With PBEsol ΔSCF on r2SCAN+rVV10 geometries, we obtain for a surface Co atom (bonded to 9 Co, and to Si and Cl of the adsorbate; 0.2 Å above the adsorbate-free surface's top heavy atom) beside reacted Si(nPr)Cl3 (split into C3H7ClSi (on Co) and 2 × Cl (on Co)) on bare Co(0001) (coverage 1.19 per nm²) (remark: its lab check passed, but had no case like this; its calibration, in a metal, may not carry over; other products may be lower; about the mean of a spin-split line) a Co 2p3/2 binding energy (referenced to the Fermi level, calibrated to one measured line) of 778.17 eV.

Calculations on a surface Co atom (bonded to 7 Si, and to B of the adsorbate; 0.6 Å below the adsorbate-free surface's top heavy atom) beside intact adsorbed BCl3 on bare CoSi2(111), ending in a Si-Co-Si trilayer (coverage 0.91 per nm²) with r2SCAN ΔSCF on r2SCAN+rVV10 geometries (remark: its lab check passed, but had no case like this; its calibration, in a metal, may not carry over; at best metastable, as a reacted form is lower) yield a Co 2p3/2 binding energy (referenced to the Fermi level, calibrated to one measured line) of 778.93 eV.